Computed values

formula; space group; system; method; remark; result
ordered PbS0.25Se0.5Te0.25; P2/m, no. 10; -0.8% biaxial strain in the (001) plane; r2SCAN; -; "longest distance from S to its first shell of neighbours 3.065 Å; strain normal to the (001) plane 0.834 %"
ordered PtSe0.5S0.5; Fmmm, no. 69; -2.25% uniaxial strain along [100]; HSE06; -; "longest distance from S to its first shell of neighbours 2.357 Å; mean transverse strain 0.481 %"
Mg2OS; Pmmn; +1.6% biaxial strain in the (001) plane; r2SCAN; -; "longest distance from S to its first shell of neighbours 2.815 Å; strain normal to the (001) plane -0.979 %"
ordered Cd0.75Zn0.25Te0.75S0.25; Pmm2, no. 25; +2% uniaxial strain along [001]; HSE06; -; "longest distance from S to its first shell of neighbours 2.578 Å; mean transverse strain -0.759 %"
dicopper tin trisulfide; Imm2, no. 44; +2% biaxial strain in the (001) plane; r2SCAN; -; "longest distance from S to its first shell of neighbours 2.523 Å; strain normal to the (001) plane -2.581 %"
ordered MgS0.2Se0.8; Immm, no. 71; at 6 GPa; r2SCAN; -; "longest distance from S to its first shell of neighbours 2.640 Å; change in volume -7.152 %"
HfZrS2Se2; Cm; +2% uniaxial strain along [010]; HSE06+D3; -; "longest distance from S to its first shell of neighbours 2.565 Å; mean transverse strain -0.340 %"
carbon subsulfide; Cmce, no. 64; at 1 GPa; HSE06+D3; -; "longest distance from S to its first shell of neighbours 1.541 Å; change in volume -12.88 %"
Bi2O2S; Pnnm; -; r2SCAN; -; longest distance from S to its first shell of neighbours 3.922 Å
Ag2CuC3N3S3; Cm, no. 8; +1.2% biaxial strain in the (001) plane; r2SCAN; -; "longest distance from S to its first shell of neighbours 1.660 Å; strain normal to the (001) plane -0.545 %"
ReMo2SSe5; Cm, no. 8; -1.6% biaxial strain in the (001) plane; r2SCAN+D3(BJ); -; "longest distance from S to its first shell of neighbours 2.384 Å; strain normal to the (001) plane 1.199 %"
Cs2P2SO5; Imm2, no. 44; +1% biaxial strain in the (001) plane; r2SCAN; -; "longest distance from S to its first shell of neighbours 2.139 Å; strain normal to the (001) plane -0.647 %"
Pb2Sn2HgS5; Cm; -0.75% biaxial strain in the (010) plane; HSE06; -; "longest distance from S to its first shell of neighbours 3.137 Å; strain normal to the (010) plane 0.488 %"
ordered SrGaAlTe0.5S3.5; Cm, no. 8; +2.4% uniaxial strain along [100]; r2SCAN; doubtful: two programs disagree under PBEsol; longest distance from S to its first shell of neighbours 2.306 Å
monoclinic Cu2SiS3; Cc; +2.4% uniaxial strain along [001]; r2SCAN; -; "longest distance from S to its first shell of neighbours 2.327 Å; mean transverse strain -0.694 %"
ordered CdS0.25Se0.75; Pm, no. 6; +1.6% biaxial strain in the (001) plane; HSE06; -; "longest distance from S to its first shell of neighbours 2.597 Å; strain normal to the (001) plane -1.662 %"
WAlS4; Cmmm; -; PBEsol; -; longest distance from S to its first shell of neighbours 2.494 Å
Pb3Sn3S2Se4; C2, no. 5; -1% biaxial strain in the (010) plane; r2SCAN; -; "longest distance from S to its first shell of neighbours 3.218 Å; strain normal to the (010) plane 0.926 %"
In2Ga2SSe3; Pm; -1% biaxial strain in the (001) plane; r2SCAN+D3(BJ); -; "longest distance from S to its first shell of neighbours 2.553 Å; strain normal to the (001) plane 0.638 %"
sulfur; Cmcm, no. 63; -; HSE06+D3; -; longest distance from S to its first shell of neighbours 1.862 Å
α-magnesium sulfate; -; -; r2SCAN; -; longest distance from S to its first shell of neighbours 1.496 Å
ordered Mg0.5Zn0.5Se0.5S0.5; P1, no. 1; -2.4% biaxial strain in the (001) plane; r2SCAN; -; "longest distance from S to its first shell of neighbours 2.472 Å; strain normal to the (001) plane 2.187 %"
ordered CdBeS1.5Se0.5; Amm2, no. 38; at 10 GPa; r2SCAN; -; "longest distance from S to its first shell of neighbours 2.085 Å; change in volume -10.57 %"
PtSn2S4Se2; C2/m, no. 12; +1% biaxial strain in the (100) plane; r2SCAN+D3(BJ); -; "longest distance from S to its first shell of neighbours 2.599 Å; strain normal to the (100) plane -1.438 %"